InCuAuPt (No. 119), iron-on-platinum substitution, sublattice concentration 1/8 by DFT (r2SCAN) => ΔE_sub 1.47 eV
ScHfRuCo (F-43m), Ir substituting for Co, 1 in 8 by hybrid DFT (HSE06) (remark: doubtful: the cells may be in different spin or electronic states, so their differences needn't come from the stated change) => ΔE_sub -5.83 eV
diplatinum silicide (Pt2Si) (No. 139), cadmium-on-silicon substitution, sublattice concentration 1/8 by optB86b-vdW (remark: doubtful: it includes the strain energy of another functional's geometry) => ΔE_sub 2.41 eV
ZnSr2Sb2 (No. 72), tin-on-antimony substitution, sublattice concentration 1/12 by optB88-vdW (remark: doubtful: it includes the strain energy of another functional's geometry) => ΔE_sub 1.21 eV
Mo8P5 (No. 6), antimony-on-phosphorus substitution (site 3 of 5), sublattice concentration 1/10 by DFT (LDA) (remark: doubtful: it includes the strain energy of another functional's geometry) => ΔE_sub 3.08 eV
BaP2O4H4 (No. 68), chlorine-on-oxygen substitution, sublattice concentration 1/16 by DFT (LDA) (remark: doubtful: it includes the strain energy of another functional's geometry) => ΔE_sub 3.90 eV
NbCrCN (No. 160), tin-on-niobium substitution, sublattice concentration 1/7 by hybrid DFT (HSE06) (remark: doubtful: it includes the strain energy of another functional's geometry) => ΔE_sub 4.97 eV
KAsS3 (No. 1), chlorine-on-sulfur substitution (2-fold site), sublattice concentration 1/18 by r2SCAN+D3(BJ) => ΔE_sub 0.17 eV
NbAgCs2Se4 (No. 70), titanium-on-niobium substitution, sublattice concentration 1/4 by DFT (LDA) (remark: doubtful: it includes the strain energy of another functional's geometry) => ΔE_sub 0.03 eV
Ta2Bi4O11 (No. 2), phosphorus-on-oxygen substitution (site 4 of 11), sublattice concentration 1/22 by hybrid DFT (HSE06) => ΔE_sub 5.51 eV
AgAuZrMg (No. 216), niobium-on-zirconium substitution, sublattice concentration 1/8 by DFT (r2SCAN) => ΔE_sub 1.46 eV
SnPt4La2Si3 (No. 21), gallium-on-silicon substitution (5-fold site), sublattice concentration 1/9 by hybrid DFT (HSE06) => ΔE_sub 0.04 eV